{"compound": "clean iridium (111) surface", "system": "ordered monolayer of the phosphonic acid C6H7O3P (R-PO(OH)2 → RPO3H* + ½ H2, R = phenyl)", "method": "rev-vdW-DF2", "remark": "not checked against measurements; a thicker slab probably binds a little more strongly; a small difference, which magnifies errors", "reaction energy per added molecule (on going from 3.93 to 4.49 per nm², negative if favourable) [eV]": -1.1, "reaction energy per added molecule (on going from 4.49 to 5.24 per nm², negative if favourable) [eV]": -1.3}
{"compound": "unmodified ZrN (100) surface", "system": "ordered monolayer of the amine C8H19N (R-NH2 → RNH2*, R = octyl)", "method": "rev-vdW-DF2", "remark": "not checked against measurements; a small difference, which magnifies errors", "reaction energy per added molecule (on going from 3.18 to 3.82 per nm², negative if favourable) [eV]": -1.4, "reaction energy per added molecule (on going from 3.82 to 4.77 per nm², negative if favourable) [eV]": -1.3}